DFT results

[PBEsol] CsPbBr3 (P4/mbm), -1% uniaxial strain along [100]: energy relative to the unstrained cell = 0.165 meV/atom, uniaxial stress, positive in tension = -0.123 GPa